DFT results

FeMnNi in #156 by PBE => near-Fermi-level density of states (DOS, window half-width ≈ 0.4 eV) 1.458 states/eV per atom
Nb2CN in Pm by r²SCAN+rVV10 => near-Fermi-level density of states (DOS, window half-width ≈ 0.4 eV) 0.345 states/eV per atom
CoNi3Si8 in #47 by AM05 => near-Fermi-level density of states (DOS, window half-width ≈ 0.4 eV) 0.184 states/eV per atom
MoO12Re3 in #123 by AM05 => near-Fermi-level density of states (DOS, window half-width ≈ 0.4 eV) 0.199 states/eV per atom
PtSi2Ti in #6, Au_Pt center (site 2 of 4), 1-in-8 replacement by PBE => near-Fermi-level density of states (DOS, window half-width ≈ 0.4 eV) 0.575 states/eV per atom
MoS4Zr in #51 by r²SCAN+rVV10 => near-Fermi-level density of states (DOS, window half-width ≈ 0.4 eV) 0.498 states/eV per atom
Zr4Al2CN in P-3m1, neutral Al interstitial, 32-atom cell by rev-vdW-DF2 => near-Fermi-level density of states (DOS, window half-width ≈ 0.4 eV) 0.370 states/eV per atom
B2FeNi in #11 by PBEsol => near-Fermi-level density of states (DOS, window half-width ≈ 0.4 eV) 0.484 states/eV per atom
strontium digallide in #191 by vdW-DF-C09 => near-Fermi-level density of states (DOS, window half-width ≈ 0.4 eV) 0.414 states/eV per atom
MoSeTe in #11 by r²SCAN+D3(BJ) => near-Fermi-level density of states (DOS, window half-width ≈ 0.4 eV) 0.307 states/eV per atom
Al3Co4Fe in #229, neutral Co_Al center, 32-site supercell by PBEsol => near-Fermi-level density of states (DOS, window half-width ≈ 0.4 eV) 0.610 states/eV per atom, electron spin polarization in an energy window around EF -5.31 %, net magnetic moment of the simulation cell (spin only) 24.43 Bohr magnetons, highest spin magnetic moment among all atomic sites 2.691 Bohr magnetons
C4Hf3Ta in #166 by optB86b-vdW => near-Fermi-level density of states (DOS, window half-width ≈ 0.4 eV) 0.210 states/eV per atom
N3VZr2 in #164 by rev-vdW-DF2 (remark: doubtful) => near-Fermi-level density of states (DOS, window half-width ≈ 0.4 eV) 0.537 states/eV per atom
1T-niobium disulfide, with +1% equibiaxial strain applied parallel to (0001) by LDA => near-Fermi-level density of states (DOS, window half-width ≈ 0.4 eV) 0.518 states/eV per atom
orthorhombic palladium monogermanide by PBEsol => near-Fermi-level density of states (DOS, window half-width ≈ 0.4 eV) 0.280 states/eV per atom
Nb3Te4 in #176, neutral V_Te center (6-fold site), 28-site supercell by PBEsol => near-Fermi-level density of states (DOS, window half-width ≈ 0.4 eV) 0.414 states/eV per atom
GeSi3Ti4 in #69, Ga_Ge center, 1-in-4 replacement by r²SCAN+rVV10 => near-Fermi-level density of states (DOS, window half-width ≈ 0.4 eV) 0.558 states/eV per atom
O4RuW in #65, in-plane biaxial strain of -2%, (010)-oriented, i.e. {110} in the tetragonal setting by PBE => near-Fermi-level density of states (DOS, window half-width ≈ 0.4 eV) 0.458 states/eV per atom
NiAs-type nickel bismuthide, Sb_Bi center, x_Sb = 25% by PBE => near-Fermi-level density of states (DOS, window half-width ≈ 0.4 eV) 0.651 states/eV per atom
PtMn in P4/mmm, Zn substituting for Pt, 1 in 16 by PBEsol (remark: not the ground state) => near-Fermi-level density of states (DOS, window half-width ≈ 0.4 eV) 0.686 states/eV per atom, electron spin polarization in an energy window around EF -5.40 %, net magnetic moment of the simulation cell (spin only) 66.81 Bohr magnetons, highest spin magnetic moment among all atomic sites 3.712 Bohr magnetons
Li2Zn2GaSb in Pm by r²SCAN+SOC => near-Fermi-level density of states (DOS, window half-width ≈ 0.4 eV) 0.164 states/eV per atom
IrLaP in #109, Se_P center, 1-in-10 replacement by PBE => near-Fermi-level density of states (DOS, window half-width ≈ 0.4 eV) 0.582 states/eV per atom
HfNbSi8Ta6 in #38 by PBE => near-Fermi-level density of states (DOS, window half-width ≈ 0.4 eV) 0.431 states/eV per atom, alloy formation enthalpy from the Pmm2 parent compounds NbTa3Si4 and HfTa3Si4 1.338 meV atom⁻¹
θ-CuGa2 in #123, Fe_Cu center, 1-in-8 replacement by r2SCAN => near-Fermi-level density of states (DOS, window half-width ≈ 0.4 eV) 0.275 states/eV per atom